Calculated properties

phonons alone in r2SCAN, at 300 K gives HfLuN2 (space group No. 166) an electron mean free path λ at 300 K (r2SCAN) of 9.8 nm.

phonons alone in r2SCAN, at 300 K predicts that Au9RhY5 (space group No. 107) has an electron mean free path λ at 300 K (r2SCAN) of 11.4 nm.

phonons alone in r2SCAN, at 300 K gives MgAl3 (space group Pm-3m) an electron mean free path λ at 300 K (r2SCAN) of 19.3 nm.

phonons alone in r2SCAN, at 300 K predicts that Ti5Si3C (space group P63/mcm) has an electron mean free path λ at 300 K (r2SCAN) of 2.9 nm.

phonons alone in r2SCAN, at 300 K gives PtBe4Al (space group F-43m) an electron mean free path λ at 300 K (r2SCAN) of 9.2 nm.

phonons alone in r2SCAN, at 300 K gives ScMg4Hf3Ir8 (space group Pm-3m) an electron mean free path λ at 300 K (r2SCAN) of 34.5 nm.

phonons alone in r2SCAN, at 300 K predicts that Hf2O (space group No. 58) has an electron mean free path λ at 300 K (r2SCAN) of 10.5 nm.

phonons alone in r2SCAN, at 300 K gives Al4CuSc (space group No. 123) an electron mean free path λ at 300 K (r2SCAN) of 17.9 nm.

phonons alone in r2SCAN, at 300 K gives Zn2CuNi2La (space group No. 65) an electron mean free path λ at 300 K (r2SCAN) of 7.2 nm.

phonons alone in r2SCAN, at 300 K predicts that Be3Ni2Si (space group No. 166) has an electron mean free path λ at 300 K (r2SCAN) of 10.5 nm.

phonons alone in r2SCAN, at 300 K gives Zr2Sc6N7 (space group No. 225) an electron mean free path λ at 300 K (r2SCAN) of 10.3 nm.

phonons alone in r2SCAN, at 300 K gives Ni2SbTe2 (space group No. 194) an electron mean free path λ at 300 K (r2SCAN) of 7.7 nm.

phonons alone in r2SCAN, at 300 K predicts that HfScN2 (space group No. 123) has an electron mean free path λ at 300 K (r2SCAN) of 11.1 nm.

phonons alone in r2SCAN, at 300 K gives BeNbZrB3 (space group No. 156) an electron mean free path λ at 300 K (r2SCAN) of 31.2 nm.

phonons alone in r2SCAN, at 300 K predicts that Al5Cu3La2 (space group No. 99) has an electron mean free path λ at 300 K (r2SCAN) of 8.6 nm.

phonons alone in r2SCAN, at 300 K gives NbTi3N4 (space group No. 194) an electron mean free path λ at 300 K (r2SCAN) of 2.4 nm.